Computed values

compound & case & functional & remark & change in transition-state energy from the clean surface, with both energies relative to the gas [eV] \\
\hline
reaction Ru(C2H5)Cp(CO)2* → Ru(cyclo[CCHCHCHCH])(C2H5)(CO)2* + H* on Ru(10-15) precovered with 8.9 NH per nm² & simulation cell of 1.69 nm² in the surface plane & optB88-vdW//rev-vdW-DF2 & the same calculation in rev-vdW-DF2 missed its lab check on clean surfaces' barriers; it binds differently on the clean surface & 2.50 \\
reaction Mo(PhEt)2* + O* → Mo(cyclo[C(CHCH3)CHCHCHCHCH])(PhEt)* + OH* on Mo(110) precovered with 4.6 O per nm² & 1.75 nm² cell, PhEt: ethylbenzene & optB88-vdW//rev-vdW-DF2 & the same calculation in rev-vdW-DF2 missed its lab check on clean surfaces' barriers; the clean surface's cell may differ in width & 0.74 \\
Al(CH$_{3}$)$_{3}$_ad → Al(CH$_{3}$)$_{2}$_ad + CH$_{3}$_ad on CuAl$_{2}$(001) (θ phase, Al-terminated, 6.8 preadsorbed CH$_{3}$/nm²) & simulation cell of 1.46 nm² in the surface plane & rev-vdW-DF2 & this method missed its lab check on clean surfaces' barriers; the surface itself rearranges; the layer rearranges into a higher form than its reference, and a lower one may exist; it binds differently on the clean surface & 1.36 \\
the reaction H2* → 2 H* on Rh(111) precovered with 1.3 (Cp) per nm² & 1.57 nm² cell & r²SCAN+rVV10//rev-vdW-DF2 & the same calculation in rev-vdW-DF2 missed its lab check on clean surfaces' barriers; the slab's lower magnetic state isn't used; the clean surface's cell may differ in width & 0.05 \\
the reaction Ir(MeCp)(cod)* → Ir(cod)* + (MeCp)* on Ir(111) precovered with 0.6 (MeCp) per nm² & 1.61 nm² cell, cod: 1,5-cyclooctadiene & optB88-vdW//rev-vdW-DF2 & the same calculation in rev-vdW-DF2 missed its lab check on clean surfaces' barriers; the saddle is mainly another motion than the bond's breaking; it binds differently on the clean surface; the clean surface's value is doubtful & 0.33 \\
reaction Si2H6* → 2 SiH3* on Si-terminated tetragonal MoSi2(112) precovered with 12.1 O per nm² & simulation cell of 1.24 nm² in the surface plane & RPBE//rev-vdW-DF2 & the layer has a lower arrangement that the search missed; the surface itself rearranges; the layer rearranges into a lower form than its reference; may include a further rebuilding of the surface; only an estimate, as no saddle converged; it binds differently on the clean surface & 1.88 \\
reaction CpH* → (Cp)* + H* on Al/Ni-terminated NiAl(110) precovered with 6.4 Al(CH3) per nm² & simulation cell of 0.94 nm² in the surface plane & rev-vdW-DF2 & this method missed its lab check on clean surfaces' barriers; the layer rearranges into a higher form than its reference, and a lower one may exist; it binds differently on the clean surface & 2.11 \\
reaction Ni(CH2CHCH2)(Cp)* → Ni(CH2CHCH)(Cp)* + H* on Ni/Si-terminated NiSi(111) precovered with 2.6 Si per nm² & simulation cell of 1.16 nm² in the surface plane & RPBE//rev-vdW-DF2 & the clean surface was searched harder than the layer; it binds differently on the clean surface & -0.16 \\